First-principles data

Compound	Case	Method	Remark	Hafnium-177 hyperfine interaction tensor eigenvalue closest to zero [MHz]	Intermediate-magnitude principal value of the ¹⁷⁷Hf hyperfine tensor [MHz]	Principal component of A(¹⁷⁷Hf) with the largest absolute value [MHz]
monoclinic hafnium oxide	Lu–Ti defect pair ($\mathrm{Lu_{Hf}}$–$\mathrm{Ti_{Hf}}$), charge +2, spin 3/2, about C1 symmetry, nucleus: Hf with 7 O at 2.03 to 2.29 Å, 2.29 Å from the atom with the most spin	HSE06 hybrid DFT	hardly checked against measurements for such a metal; the isotropic part lacks core polarization	-10.1	-10.3	-10.6